Calculated properties

compound, space group, system, experiment, theory, result
ordered Cs0.5K0.5YCdN2, I-42m, ε_biax = +0.8% in the (001) plane, -, PBEsol, a-axis length 5.945 Å; c-axis length 13.22 Å; D_calc 4.482 g/cm^3; avg. NN distance rNN 2.448 Å; distance from potassium to the closest atom in its first coordination shell 3.125 Å; largest K–ligand distance in the first coordination shell 3.226 Å
LuAlO3, C2/m, -, "LuAlO3 (perovskite, Pnma): density = 8.34 g/cm³ (single crystal)", PBE, a-axis length 11.32 Å; unit-cell edge length b 3.142 Å; c-axis length 6.817 Å; D_calc 7.087 g/cm^3; avg. NN distance rNN 1.966 Å; interaxial angle β in the conventional cell 104.9 °